Calculated properties

wurtzite GaN [P63mc], S on N's site next to Sc on Ga's site, charge +1, C3v symmetry; HSE06 at r2SCAN's lattice; mean S–Ga distance (defect S to 3 Ga neighbours) 2.248 Å